Q: What does r²SCAN give for ScNiGa in Pnma, #62?
A: The electrons per atom (filled shells, Ga 4p) is 2.7 and the band centre from the Fermi level (filled shells, Ga 4p) is -2.72 eV.

Q: What does r²SCAN give for type-V clathrate Si in P63/mmc?
A: The gap slope with pressure is -26.3 meV/GPa, the theoretical gap slope with log volume is 2.16 eV, the theoretical least direct gap slope with log volume is 2.16 eV and the hydrostatic bulk modulus is 82.3 GPa.
Measurements on Si (Fd-3m) find a pressure slope of the gap of -14.1 meV/GPa (indirect) and a bulk modulus of 98.8 GPa (300 K).

Task: estimate the r²SCAN result for Sc3Mn2PdGe3 in Amm2.
Answer: shear modulus 65.8 GPa, Young's modulus 163 GPa, Poisson ratio 0.24, density 6.08 g/cm³, hydrostatic bulk modulus 103 GPa and universal anisotropy index 0.23

Q: What does r²SCAN+U give for Na2RaFeV2O8 in C2/m?
A: The Curie Weiss temperature is 4.3 K.

Q: What does r²SCAN give for Y8In in I4/mmm, #139?
A: The mean Bader charge (Y) is 0.25 e and the mean Bader charge (In) is -1.99 e.

Q: What does r²SCAN give for Hf2TaC3 in Pnma?
A: The theoretical band gap with spin-orbit coupling is 0.00 eV.

Q: What does r²SCAN+rVV10 give for Cs2LiPuCl6 in Fm-3m, #225?
A: The sizes of spin moments (with spin-orbit coupling, Pu) is 4.50 μB and the net spin moment (with spin-orbit coupling) is 4.85 μB per formula unit.

Task: estimate the r²SCAN result for Ti2Cu3Al3 in Pmmm, #47.
Answer: colour CIELAB (L*) 73, colour CIELAB (a*) 0.00, colour CIELAB (b*) 1 and colour CIELAB (C*) 1

Q: What does r²SCAN give for Ca2NiSn2 in Pmmn, #59?
A: The shear modulus is 29.7 GPa, the Young's modulus is 75.6 GPa, the Poisson ratio is 0.27, the density is 5.05 g/cm³, the hydrostatic bulk modulus is 55.7 GPa and the universal anisotropy index is 0.10.

Task: estimate the r²SCAN result for Sr2RhPtIn4 in Amm2, #38 (remark: metallic, and in good metals electrons carry most of the heat).
Answer: bulk over shear modulus 2.00, longitudinal sound speed 3.48 km/s, transverse sound speed 1.90 km/s, mean sound speed 2.12 km/s, Debye temperature 218 K and minimum lattice thermal conductivity 0.48 W/(m K)

Q: What does r²SCAN give for Y3Mg3CuGaAl in P-6, #174?
A: The formation energy is -0.41 eV per atom.

Q: What does HSE06 give for GdScO3 in R-3c, #167?
A: The theoretical band gap is 5.47 eV.

Q: What does r²SCAN give for Y2PtGe6 in Amm2, #38?
A: The unscreened plasma energy of free electrons is 4.08 eV, the least unscreened plasma energy over polarisations is 2.39 eV, the lowest plasmon is 15.92 eV, the plasmonic quality −ε1/ε2 at 633 nm is 0.05, the sunlight absorbed by an opaque piece is 39 % and the daylight through a 10 nm film is 23 %.

Q: What does r²SCAN give for Ca3In in P63/mmc, #194?
A: The mean Bader charge (Ca) is 1.17 e and the mean Bader charge (In) is -3.51 e.

Q: What does r²SCAN give for TaMn5Al4 in P4/mmm, #123?
A: The formation energy is -0.25 eV per atom.

Task: estimate the r²SCAN result for HfGa2-type TiAl2.
Answer: field gradient Vzz (Ti) -1.59 ×10²¹ V/m², field gradient's asymmetry (Ti) 0.91, quadrupole coupling size (Ti) 9.50 MHz and highest NQR line (Ti) 1.86 MHz

Task: estimate the r²SCAN result for Ba3Pt8Zn in R3m, #160.
Answer: nearest neighbours (Pt–Pt) 2.70 Å, nearest neighbours (Pt–Zn) 2.78 Å and nearest neighbours (Ba–Pt) 3.12 Å

Task: estimate the r²SCAN result for Sc3Mg4Al in Immm, #71.
Answer: width of hyperbolic range 0.00 eV and mean interband ε2 from 800 to 2500 nm 40

Q: What does r²SCAN give for Sr3Ru4Ga4 in I-43m, #217?
A: The reflectance (450 nm) is 38 %, the reflectance (550 nm) is 51 %, the reflectance (633 nm) is 61 % and the reflectance (650 nm) is 62 %.

Task: estimate the r²SCAN result for Y2Fe3 in Cmce.
Answer: largest spin moment within a sphere 2.55 μB and best other order less best altermagnet -114 meV per magnetic atom

Q: What does HSE06 give for K8(H6TeO6)(P8O24)·2H2O in P-1, #2?
A: The theoretical band gap is 6.02 eV.

Q: What does r²SCAN give for LaTcSi in P4/nmm?
A: The field gradient Vzz (La) is -4.23 ×10²¹ V/m², the field gradient's asymmetry (La) is 0.00, the quadrupole coupling size (La) is 21.1 MHz, the highest NQR line (La) is 4.52 MHz, the field gradient Vzz (Tc) is 15.6 ×10²¹ V/m² and the field gradient's asymmetry (Tc) is 0.00.

Q: What does r²SCAN give for Y3Ir2PtSn3 in P-62m, #189?
A: The electrons per atom (filled shells, Y 4d) is 2.1, the band centre from the Fermi level (filled shells, Y 4d) is -2.63 eV, the electrons per atom (filled shells, Ir 5d) is 8.2, the band centre from the Fermi level (filled shells, Ir 5d) is -2.38 eV, the electrons per atom (filled shells, Pt 5d) is 9.0 and the band centre from the Fermi level (filled shells, Pt 5d) is -3.90 eV.

Q: What does r²SCAN give for HfTa2B6 in P6/mmm, #191?
A: The unscreened plasma energy of free electrons is 7.72 eV, the least unscreened plasma energy over polarisations is 7.59 eV, the lowest plasmon is 23.86 eV, the plasmonic quality −ε1/ε2 at 633 nm is 0.79, the sunlight absorbed by an opaque piece is 29 % and the daylight through a 10 nm film is 32 %.

Task: estimate the HSE06 result for Cu2InCrO4 in P-3m1.
Answer: sizes of the largest moments within atomic spheres (Cr) 2.56 μB

Q: What does r²SCAN+rVV10 give for La8Ge3Se4S in R-3m, #166?
A: The states at the Fermi level is 0.28 per eV per atom.

Q: What does r²SCAN+rVV10 give for TlCuPdCl6 in C2, #5?
A: The sizes of spin moments (with spin-orbit coupling, Cu) is 0.58 μB and the sizes of spin moments (with spin-orbit coupling, Pd) is 0.52 μB.

Q: What does r²SCAN give for Zr2NiZn3 in P63/mmc, #194?
A: The field gradient Vzz (Zr) is 4.09 ×10²¹ V/m², the field gradient's asymmetry (Zr) is 0.00, the quadrupole coupling size (Zr) is 17.4 MHz, the highest NQR line (Zr) is 5.22 MHz, the field gradient Vzz (Ni) is -0.49 ×10²¹ V/m² and the field gradient's asymmetry (Ni) is 0.00.

Q: What does r²SCAN give for Rb3Pb2PaO6 in P-3m1, #164?
A: The mean Bader charge (Rb) is 0.83 e, the mean Bader charge (Pb) is 1.11 e, the mean Bader charge (Pa) is 2.94 e and the mean Bader charge (O) is -1.27 e.

Task: estimate the r²SCAN result for MgCu2-type YFe2.
Answer: reflectance (450 nm) 48 %, reflectance (550 nm) 59 %, reflectance (633 nm) 60 % and reflectance (650 nm) 61 %

Q: What does r²SCAN give for CaNiP2 in I-4m2?
A: The resistivity times mean free path along worst axis is 13.3 ×10⁻¹⁶ Ω m².

Task: estimate the r²SCAN result for ZrIr2Si2 in I4/mmm, #139.
Answer: states at the Fermi level 0.31 per eV per atom